DFT results

Q: What does PBE0-D3(BJ)//ωB97X-D3(BJ) give for the gas-phase dissociative ionization e⁻ + SiHBr2I → SiHBr2 + I⁺ + 2 e⁻ (remark: not checked against measurements)?
A: The reaction threshold energy from thermochemistry at 0 K is 13.39 eV.

Q: What does PBEsol ΔSCF on r2SCAN+rVV10 geometries give for an N atom (bonded to H, 2 C and Zr) of intact adsorbed Zr(NMe2)4 on Ru(0001), with a full layer of H in fcc hollows (coverage 0.99 per nm²) (remark: not checked against measurements; partly dissociated, with a bond stretched by over 18%; a bond of the surface opens)?
A: The N 1s core-level shift (CLS) referenced to N bonded to 2 C and Zr in a free Zr(NMe2)4 molecule, with the adsorbate-free substrate's work function added is 1.26 eV.

Task: estimate the HSE06 (partly with r2SCAN force constants) + T-matrix result for the point defect Sb_B in c-BN (charge +2) (remark: not checked against measurements; the defect's scattering is probably a little low; a weak resonance can come from the cell's size; from a small supercell, whose images affect the defect strongly).
Answer: phonon frequency at the scattering resonance 5.7 THz

Q: What does ωB97X-D3(BJ) give for the reactant complex of the gas-phase abstraction Rh(acac)3 + OH → Rh(CH3C(O)CHC(CH2)O)(acac)2 + H2O (doublet; acac: acetylacetonate)?
A: The S − S(separated reactants) at 298 K and 1 bar is -122.0 J/(mol K), the C–O bond length (additional bond between the reactants) is 2.34 Å, the Mayer bond order of the extra carbon–oxygen bond connecting the two reactant fragments is 0.22, the net charge of the first reactant fragment from Hirshfeld population analysis is 0.17 e and the sum of atomic spin populations over the first reactant is 0.22.

Q: What does RPBE//r2SCAN+rVV10 give for the reaction Si2H6(g) + H* → Si2H5* + H2(g) (exchange with a surface group; the molecule's Si atom gives one of its own H atoms to the leaving group, and takes the surface's) at a surface Ge atom next to Ge on H-covered Si(001)-2×1 (2.36 nm² cell) (remark: not checked against measurements)?
A: The pre-reaction adsorption energy, negative when bound is 0.39 eV, the reaction energy ΔE, separated reactants → separated products is 0.04 eV, the product-complex energy relative to the separated reactants (products adsorbed, not yet desorbed) is 0.11 eV and the energy cost of desorbing the gaseous product from the surface is -0.07 eV.

Task: estimate the r2SCAN+rVV10 result for polar orthorhombic (Pca21) ZrO2 with Ca on 6.25% of the cation sites and W on 6.25% of the cation sites (stress-free, one quasi-random Zr28Ca2W2O64 cell) (remark: not checked against measurements).
Answer: a 5.271 Å, lattice constant b 5.067 Å and cell length c 5.092 Å

Q: What does a collision-limit estimate on CCSD(T)//PBE0-D3(BJ) give for the gas-phase reaction ZrCl3(dmp) → ZrCl3 + dmp (dmp: 3-dimethylaminopropyl) (remark: not checked against measurements)?
A: The upper limit of log10 k∞ (k∞ in s⁻¹) at 200 °C is -20.5, the upper limit of log10 k∞ (k∞ in s⁻¹) at 300 °C is -13.3 and the upper limit of log10 k∞ (k∞ in s⁻¹) at 400 °C is -8.3.

Q: What does ωB97M-V//r2SCAN+rVV10 give for acetylacetone (enol) adsorbed on a free monolayer of WSe2 (coverage 0.66 per nm², intact) (remark: not checked against measurements)?
A: The E_ads (negative for stable adsorption) is -0.64 eV.

Task: estimate the r2SCAN+rVV10 result for the reaction H2 → H* + H* on amorphous MoO3 with an OH density of 4.1 nm⁻², as a model of native Mo oxide (1.46 nm² cell) (remark: one patch of a glass that a learned potential made).
Answer: H–O separation at the saddle point for the bond that forms 1.20 Å, H–Mo separation at the saddle point for the bond that forms 1.90 Å, H-H distance at the transition state, for a bond that the reaction breaks 1.00 Å and minimum possible magnitude of the transition state's imaginary frequency 727 cm-1

Task: estimate the ωB97M-V//r2SCAN+rVV10 result for the reaction ethanedithiol → C2H5S2* + H* (by S-H scission, opening one of the surface's Si-N bonds; ethanedithiol = 1,2-ethanedithiol) on amorphous Si3N4 with 4.3 NH2 and 4.3 NH per 100 Å² of surface (1.16 nm² cell) (remark: r2SCAN+rVV10 missed its lab check on barriers; a lower path may exist; its edge-sharing tetrahedra may be unusually reactive; one patch of a glass that a learned potential made; the slab has a lower form).
Answer: energy barrier with respect to the adsorbed state 0.77 eV and energy of the transition state with respect to the separated reactants -0.04 eV

Task: estimate the transition-state theory on rev-vdW-DF2//r2SCAN+rVV10 result for the reaction Hf(NMe2)4 → Hf(NMe2)3* + NMe2* (Hf(NMe2)4 = tetrakis(dimethylamido)hafnium) at a full inhibitor layer of hexanethiol (bound by HexSH → C6H13S* + ½ H2; 6.1 per nm²), less one molecule per cell, on clean copper (111) surface (1.48 nm² cell, gas at 10 Pa) (remark: not checked against measurements; a surface atom is drawn up, over an unknown barrier; from a constrained structure, not a true saddle; its electronic state is in doubt; with estimated vibrations).
Answer: log10 of the rate constant from the adsorbed state in s⁻¹ at 250 °C -30.9

Task: estimate the PBE0-D3(BJ)//ωB97X-D3(BJ) result for the gas-phase dissociative electron attachment e⁻ + Hf(OMe)3(SMe) → Hf(OMe)2(SMe)⁻ + OCH3 (remark: not checked against measurements).
Answer: reaction threshold energy from thermochemistry at 0 K 4.62 eV

Q: What does DFT-r2SCAN give for interstitial Zn in ZrO2 (space group P42/nmc)?
A: The nearest-neighbor Zn-O distance (charge state 0) is 1.99 Å.

Task: estimate the optB88-vdW//rev-vdW-DF2 result for the reaction H2* → 2 H* on Ni/Si-terminated NiSi(111) precovered with 2.6 Si per nm² (1.16 nm² cell) (remark: the same calculation in rev-vdW-DF2 missed its lab check on clean surfaces' barriers; it binds differently on the clean surface).
Answer: ΔEa,app (covered − clean), with gas-phase reference states 0.33 eV

Q: What does DD-r2SCAN give for the point defect La_Hf in monoclinic HfO2 (space group P2_1/c, no. 14) (net spin 3 μB at charge +2 and 2 μB at charge +1) (remark: the same atoms are lower as another defect; such values missed their lab check)?
A: The effective mode energy in charge state +2, one-dimensional +2/+1 configuration coordinate is 26 meV, the Franck–Condon shift dFC in charge state +1, from the geometry of charge state +2 is 1.38 eV, the dimensionless Huang–Rhys coupling constant S for the defect relaxing in charge state +1 from its charge +2 geometry is 42, the effective mode energy in charge state +1, one-dimensional +2/+1 configuration coordinate is 28 meV and the FWHM at 0 K of the luminescence from electron capture by a centre of charge +2 is 0.54 eV.

Q: What does PBE0-D3(BJ) on r2SCAN+rVV10 geometries give for the reaction Ti-O + H2O → Ti-OH + H-O of one molecule with one Ti-O bond in TiO2 with an amorphous structure (mean over 3 typical bonds) (remark: the same calculation in r2SCAN+rVV10 missed its lab check on reaction energies; a learned potential made the glass; the search is unsure in glasses with a metal; at some sites the attacked bond doesn't fully break)?
A: The ΔrE relative to the infinitely separated molecule and glass, negative if exoergic is 0.63 eV.